Simulation summary

When V_O defect in the interface region of a-Y2O3 on a-SiO2 (0.7 Å into the amorphous Y2O3 from interface 1, total charge 0, reaction: the O vacancy + H2 → 2 H on its cations) is calculated with r²SCAN (remark: one path at one site in one model; the H2 is bound to the site; not checked against measurements), the Ea,rev is 1.26 eV.
When 4-atom Sb nucleus on an Al(111) substrate (not reacted with the substrate) is calculated with GGA-PBEsol (remark: the same calculation in r2SCAN+rVV10 missed its lab check), the energy of the non-flat (heaped or upright) geometry referenced to the flat-lying geometry is 0.63 eV.
We ran RPBE//r²SCAN+rVV10 on the reaction O(surface) + 2 HF(g) → 2 F(surface) + H2O(g) on initially bare hexagonal La2O3(0001), after replacing 7.5 O per nm² by 2 F each (1.20 nm² cell) (remark: not checked against measurements; a rebuilt layer, which a real surface needn't reach) and found that its avg. reaction energy, zero to current coverage is -2.86 eV and its incremental reaction energy, averaged from 5.8 per nm² up to this coverage is -2.77 eV.
When the dissociation of adsorbed Ta(CH3)3Cl2 into adsorbed Ta(CH2)(CH3)2Cl2 and adsorbed H on the Al-terminated (110) surface of Al3Ta precovered with 17.2 H per nm² (periodic surface cell of 1.4 square nanometres) is calculated with RPBE//rev-vdW-DF2 (remark: the surface itself rearranges; the layer rearranges into a higher form than its reference, and a lower one may exist; the search may have missed a lower arrangement of the layer; may include a further rebuilding of the surface; a lower path may have been missed; the reactant is unbound in this method, so this means little), the ETS − EIS, with the adsorbed reactant as initial state is 1.74 eV.
We ran rev-vdW-DF2 on the band of the O-H stretch of OH bonded to Hf (one mode per cell) at the reacting site before the step O-H* + ZrCl4 → O-ZrCl3* + HCl on hydroxyl-terminated monoclinic HfO2(-111) with 2.3 terminal and 2.3 bridged OH per nm² (slab model with a cell area of 1.3 nm²) and found that its mean bond distance of the stretching bonds is 0.972 Å.
We ran r²SCAN on the 11 O atoms (those within 4 Å of the defect) at an O vacancy (charge 0; the missing O was bonded to 2 In, 1 Ga and 1 Zn; nearest metals In at 1.7 Å, Ga at 1.8 Å, In at 2.7 Å, Zn at 2.7 Å and Ga at 3.6 Å) in amorphous InGaZnO_x (In/Ga/Zn molar ratio 3/1/2) (remark: not checked against measurements; a learned potential made the glass) and found that its average initial-state O 1s core-level binding energy shift relative to the same atoms in the defect-free structure is -0.09 eV.
We ran ωB97M-V/SMD//B3LYP-D4 on the ZrF3-NH2 + HF/H3O⁺ reaction (aq, Zr–N cleavage, cluster model of oxidized Zr nitride surface) (explicit solvation by 3 extra waters, 1 molar etchant in preassociated form, bond from metal to entering group formed first) (remark: this method missed its lab check; includes the metal's uptake of water; the metal may hold too few waters) and found that its ΔG of the reactant complex vs. separated reactants (25 °C) is -166.1 kJ/mol, its activation free energy ΔG‡ from the isolated reactants to TS1 at 25 °C (H transfer with formation of the Zr-F bond) is -152.8 kJ/mol, its ΔG(separated reactants → intermediate) at 25 °C, with the bond still intact and a new ligand other than water on the metal is -179.0 kJ/mol, its relative Gibbs energy of TS2 (Zr-N cleavage and H transfer, 25 °C, separated reactants = 0) is -127.2 kJ/mol and its Gibbs free energy change from the separated reactants to the product complex at 25 °C is -228.5 kJ/mol.
We ran r²SCAN+rVV10 on W_4 cluster on the clean GaN(10-10) surface (lowest-energy isomer identified, without surface reaction) (remark: this method missed its lab check; the intact adatom is only metastable; rests on an intact structure that is metastable against reacting with the surface; the flat form isn't level) and found that its Eb = [n E_adatom/slab − E_cluster/slab − (n − 1) E_slab]/n is 1.30 eV and its energy cost of splitting off one atom as an isolated adatom is 2.18 eV.
We ran GGA-PBEsol on randomly placed Nb atoms on Ru sites in Ru (P63/mmc) (12.0 per 100 lattice sites) and found that its d_min(Nb–Nb) is 2.72 Å, its minimum interatomic distance r_min for Nb-Ru pairs is 2.57 Å and its d_min(Ru–Ru) is 2.57 Å.
We ran PBEsol on HSE06 geometries on a Tc-for-Sn substitution in rutile tin dioxide (charge 0, spin 3/2, about D2h symmetry, nucleus: O with 1 Tc at 2.03 Å and 2 Sn at 2.07 Å, 2.03 Å from the atom with the most spin, mean of 2 alike) and found that its isotropic hyperfine parameter a for ¹⁷O is 1.56 MHz, its ¹⁷O anisotropic HFCC A_aniso (A∥ = A_iso + 2A_aniso) is -2.74 MHz, its e²qQ/h for ¹⁷O is 6.13 MHz and its net unpaired spin inside the atomic Voronoi polyhedron is 0.086 electrons.
When Si2H6* → 2 SiH3* at the Co/Si-terminated CoSi(100) surface covered beforehand by 3.4 CO per square nanometre (periodic surface cell of 1.17 square nanometres) is calculated with harmonic transition-state theory on RPBE//rev-vdW-DF2, the 300 °C reverse rate constant per site at unit coverages, log10(k/s⁻¹) is 5.2 and the log₁₀ of the reaction probability per gas-surface collision at 300 °C, without blocking by the layer is -0.1.
When an ordered monolayer of the thiol C4H10S (R-SH → RS* + ½ H2, R = butyl) on bare tetragonal W2N(001), of the β-Mo2N type (5.46 molecules per nm², 1 per cell) is calculated with r²SCAN+rVV10 on rev-vdW-DF2 geometries (remark: not checked against measurements), the bare-substrate work function is 3.92 eV.
We ran HSE on a substitutional carbon defect (C_Si) near the SiO2-on-SiC interface (4H polytype, (1-100) plane) (5.6 Å past interface 2 into 4H-SiC, position bonded to 4 carbon atoms) (remark: one site in one model) and found that its net spin polarization N↑ − N↓ in charge state 0 is 0.00 μB, its shortest bond length of the C atom, to C, charge state 0 is 1.649 Å and its partial charge of the carbon atom from intrinsic atomic orbitals, charge state 0 is 0.09 e.
When the band of the wag of H bonded to Mo and Si (one mode per cell) at the reacting site before the step Cl* + SiH3* → SiH3Cl (earlier: SiH3Cl dissociates at its bond to Cl) on clean Mo(110) surface (slab model with a cell area of 1.1 nm²) is calculated with r²SCAN+rVV10 (remark: not checked against measurements), the IR intensity per cell with the field normal to the surface is 0.1 km/mol.
We ran harmonic transition-state theory on r²SCAN+rVV10//rev-vdW-DF2 on N2O* → N2* + O* on acac-precovered Ir(111) (3.1 acac/nm²) (1.61 nm² cell, acac: acetylacetonate) (remark: the same calculation in rev-vdW-DF2 missed its lab check on clean surfaces' barriers; the layer rearranges into a lower form than its reference; the layer has a lower arrangement that the search missed; the search may have missed a lower arrangement of the layer) and found that its 300 °C reverse rate constant per site at unit coverages, log10(k/s⁻¹) is -2.2.
When one impact of a neutral 25 eV Xe atom on clean W(110) surface (normal incidence, impact parameter 0.87 Å to a topmost W and 0.84 Å to a second W 2.1 Å below the top, T = 0 K, at maximum force on the projectile) is calculated with r²SCAN+rVV10 on r²SCAN geometries (remark: not checked against measurements; one trajectory, not a mean), the P.E. w.r.t. the resting slab and a non-interacting projectile is 13.02 eV.